gaseous TaCl3(OH), name: trichloro(hydroxo)tantalum; binary-encounter-Bethe (BEB) theory on Hartree-Fock orbitals with an ωB97M-V threshold (remark: not checked against measurements; Hartree-Fock's electronic state may differ from DFT's); total electron-impact ionization cross section at 50 eV: 13.8 Å²; total electron-impact ionization cross section at 70 eV: 14.7 Å²; total electron-impact ionization cross section at 100 eV: 14.3 Å²; total electron-impact ionization cross section at 200 eV: 11.4 Å²; total electron-impact ionization cross section at 500 eV: 6.69 Å²; total electron-impact ionization cross section at 1000 eV: 4.06 Å²